CoRuAs<sub>2</sub> [#11] was studied in r2SCAN meta-GGA, where its E<sub>form</sub> equals -0.28 eV/atom.

XA-type Fe<sub>2</sub>CoSi was studied in HSE06 hybrid DFT (remark: doubtful), where its E<sub>form</sub> equals -0.23 eV/atom.

YCuS<sub>2</sub> [#62] was studied in optB86b-vdW (remark: doubtful: it includes the strain energy of another functional's geometry), where its E<sub>form</sub> equals -1.53 eV/atom.

Within r2SCAN meta-GGA, Cu3AgAl4O8 [R-3m] is found to have an E<sub>form</sub> of -2.25 eV/atom.

Ge<sub>3</sub>Se<sub>2</sub>S [#38] was studied in DFT-LDA (remark: doubtful: it includes the strain energy of another functional's geometry), where its E<sub>form</sub> equals -0.19 eV/atom.

Within TPSS, Cs5AgO2Te [P4/mmm] is found to have an E<sub>form</sub> of -0.98 eV/atom.

Within HSE06 hybrid DFT, Y<sub>2</sub>LuHf<sub>3</sub>Ir<sub>6</sub> [#71] is found to have an E<sub>form</sub> of -0.95 eV/atom.

LiZn2AlSe4 [I-4] was studied in SCAN+rVV10 (remark: doubtful: it includes the strain energy of another functional's geometry), where its E<sub>form</sub> equals -0.99 eV/atom.